{"formula": "thermal ALD of TaSi2 on Si-terminated TaSi2(10-12) from TaH3Cp2, then SiH2Cl2", "case": "doses: 10 Pa for 2 s then 100 Pa for 10 s, with 5 s purges", "xc": "a mean-field microkinetic model on optB88-vdW//rev-vdW-DF2 (worse than guessing on published processes)", "remark": "this model missed its lab check; the model has no sink for the precursor's carbon, so any that stays limits growth; some by-products' volatility is assumed; saturation is unsure, as dense layers rebuild the surface; no growth of TaSi2, with solid SiC favoured; that may be false, as this functional puts deposition too far uphill", "net areal density of Si atoms added per cycle at 200 °C [atoms/nm²]": 0.00, "net areal density of Ta atoms added per cycle at 200 °C [atoms/nm²]": 0.00, "net areal density of Si atoms added per cycle at 300 °C [atoms/nm²]": 0.00, "net areal density of Ta atoms added per cycle at 300 °C [atoms/nm²]": 0.00, "net areal density of Si atoms added per cycle at 400 °C [atoms/nm²]": 0.00, "net areal density of Ta atoms added per cycle at 400 °C [atoms/nm²]": 0.00}
{"formula": "thermal ALD of TiSi on Si-terminated TiSi(210) (axes b < c < a) from Ti(N(CH3)2)4, then Si2Cl6, then H2", "case": "doses: 10 Pa for 2 s then 100 Pa for 10 s then 100 Pa for 10 s, with 5 s purges", "xc": "a mean-field microkinetic model on optB88-vdW//rev-vdW-DF2 (worse than guessing on published processes)", "remark": "this model missed its lab check; growth from the precursor alone may be false; the model has no sink for the precursor's carbon, so any that stays limits growth; saturation is unsure, as dense layers rebuild the surface; unlimited, CVD-like growth from an endless supply of gas, with solid C favoured", "net areal density of Si atoms added per cycle at 200 °C [atoms/nm²]": 0.22, "net areal density of Ti atoms added per cycle at 200 °C [atoms/nm²]": 0.23}